First-principles data

| Compound | Space group | Theory | Remark | Heat of formation [eV atom⁻¹] | measured |
|---|---|---|---|---|---|
| LaIn2Ge2 | P-3m1 | r²SCAN | - | -0.46 | - |
| Br₅ClCs₂V₂ | No. 38 | DFT-LDA | not the ground state; doubtful: it includes the strain energy of another functional's geometry | -1.59 | - |
| C₂Nb₃P₂Ti | No. 156 | r²SCAN | - | -1.01 | - |
| S₂Se₂Te₃Zn₇ | No. 160 | PET-OMat-S+D3(BJ) (machine-learned potential) | - | -0.55 | - |
| BrSSc | No. 12 | DFT-LDA | - | -1.92 | - |
| BaCd₂La₄O₁₀Sr | No. 97 | SevenNet-l3i5+D3(BJ) (machine-learned potential) | - | -2.74 | - |
| barium aluminum oxide (BaAl₂O₄) | No. 40 | r²SCAN | - | -3.33 | BaAl2O4 (hexagonal, P63): formation enthalpy = -2324.2 kJ/mol (298 K) |
| Hf-Ag-Ga compound HfAgGa | No. 187 | GGA-PBEsol | - | -0.30 | - |
| titanium molybdenum antimonide (Ti₂MoSb) | No. 123 | GGA-PBEsol | - | -0.37 | - |
| TaVW2 | Imm2 | HSE | doubtful: it includes the strain energy of another functional's geometry | -0.06 | - |
| VW2NbSi8 | P4/mmm | LAK | - | -0.26 | - |
| HfMoSe₂Te₂ | No. 164 | SCAN+rVV10 | - | -0.75 | - |
| Zr-Ag-Zn compound ZrAgZn | No. 187 | r²SCAN | - | -0.18 | - |
| calcium palladium platinum germanide (CaPdPtGe₂) | No. 119 | optB86b-vdW | - | -0.73 | - |
| Cd2HgMgS4 | R3m | GGA-PBEsol | - | -0.72 | - |
| Mg-Sc-Pd compound Mg₂Sc₂Pd | No. 139 | SCAN | doubtful: it includes the strain energy of another functional's geometry | -0.44 | - |